Computed values

α-cristobalite SiO$_2$(101) with 4.9 Si-H groups per nm², C atom (in C2H5O2; bonded to H, 2 O and C) of reacted acetic acid (turned into C2H5O2 (with H from the slab, on Si)), coverage 0.61 per nm² by r2SCAN ΔSCF on r2SCAN+rVV10 geometries (remark: not checked against measurements; other products may be lower) -> BE(C 1s) − BE(C 1s, C bonded to 2 O and C in AcOH gas) -1.69 eV, C 1s BE shift due to initial-state effects (ref. C bound to 2 O and C in AcOH vapour) -0.42 eV, relaxation contribution to the C 1s chemical shift, referenced to carbon bonded to 2 O and one C in the free AcOH molecule -1.27 eV
Ru(0001), with a quarter layer of O in hcp hollows (2×2), C atom (bonded to 3 H and C; 5.1 Å above the adsorbate-free surface's top heavy atom; one of 3 alike) of intact adsorbed Mo(NtBu)2(NMe2)2, coverage 0.57 per nm² by RPBE ΔSCF on r2SCAN+rVV10 geometries (remark: not checked against measurements; the hole is probably overscreened in this small cell; a charge-transfer final state, so the main line may lie higher) -> core-level C 1s binding-energy shift (relative to C bonded to 3 H and C in gaseous Mo(NtBu)2(NMe2)2, after adding the adsorbate-free surface's work function) 0.57 eV
N-incorporated SiO$_2$ on the polar surfaces of 4H-SiC, C atom (bonded to 1 H at 1.11 Å and 3 Si at 1.88 to 1.91 Å; bonded to the added H; 0.6 Å into the 4H-SiC from the interface at the Si face (0001) of 4H-SiC) at Al on Si's site with added H (charge 0; 1.5 Å into the 4H-SiC from the interface at the Si face (0001) of 4H-SiC) in a stack by PBEsol ΔSCF on HSE06 geometries (remark: atoms' shifts narrowly missed their lab check; one small model of the interface) -> C 1s binding energy shift with respect to the same atom without the defect 0.24 eV, initial-state C 1s binding energy shift relative to the same atom in the defect-free structure -0.05 eV, core-hole screening contribution to the C 1s shift with respect to the same atom in the absence of the defect 0.29 eV
HfO$_2$ (amorphous, 6.7 surface OH per nm²), C atom (bonded to 3 H and Al; one of 2 alike) of intact adsorbed AlHMe2, coverage 0.84 per nm² by HSE06 ΔSCF on r2SCAN+rVV10 geometries (remark: not checked against measurements; one small patch, and a learned potential made the glass) -> core-level C 1s binding-energy shift (relative to C bonded to 3 H and Al in gaseous AlHMe2) -1.93 eV
hydroxylated m-ZrO$_2$($\bar{1}$11) surface with terminal OH, bridging OH and H$_2$O coverages of 2.3, 2.3 and 2.3 nm⁻², C atom (in C9H24HfN3; bonded to 3 H and N; one of 3 alike) of the adsorbed product of the step O-H* + Hf(NEtMe)4 → O-Hf(NEtMe)3* + HNEtMe, coverage 0.75 per nm² by PBEsol ΔSCF on r2SCAN+rVV10 geometries (remark: not checked against measurements; the product may have lower forms) -> carbon 1s core-electron binding-energy shift relative to C bonded to 3 H and N in gaseous Hf(NEtMe)4, averaged over 4 such atoms -0.70 eV
bare β-Si3N4(0001), C atom (in C8H12Pt; bonded to H and 2 C, and to Si of the surface) of reacted Pt(MeCp)Me3 (split into C9H15Pt (on N and Si) and H (on N)), coverage 0.67 per nm² by r2SCAN ΔSCF on r2SCAN+rVV10 geometries (remark: not checked against measurements; the surface is metastable, as it has a lower form; other products may be lower) -> core-level C 1s binding-energy shift (relative to C bonded to H, 2 C and Pt in gaseous Pt(MeCp)Me3, a mean over 2 such atoms) -0.40 eV, initial-state part of the C 1s shift (relative to C bonded to H, 2 C and Pt in gaseous Pt(MeCp)Me3, a mean over 2 such atoms) 0.51 eV, final-state (screening) part of the C 1s shift (relative to C bonded to H, 2 C and Pt in gaseous Pt(MeCp)Me3, a mean over 2 such atoms) -0.91 eV
clean Si(111)(2×2), adatom–rest-atom model, C atom (in C2H4O2; bonded to 3 H and C) of reacted acetic acid (inserted into a surface Si-Si bond), coverage 0.65 per nm² by PBEsol ΔSCF on r2SCAN+rVV10 geometries (remark: not checked against measurements; the real surface's full reconstruction is left out; other products may be lower) -> BE(C 1s) − BE(C 1s, C bonded to 3 H and C in AcOH gas) -2.55 eV
hydroxylated α-Al2O3(0001), with 15.3 bridging OH per nm², C atom (in a molecule with no bond to the surface; bonded to H, 2 C and Ru; C-C 1.43 to 1.52 Å, C-Ru 2.16 Å; one of 4 alike) of intact adsorbed (benzene)(1,3-cyclohexadiene)ruthenium, coverage 0.73 per nm² by PBEsol ΔSCF on r2SCAN+rVV10 geometries (remark: not checked against measurements) -> core-level C 1s binding-energy shift (relative to C bonded to H, 2 C and Ru in gaseous Ru(C6H6)(chd), a mean over 4 such atoms) -1.11 eV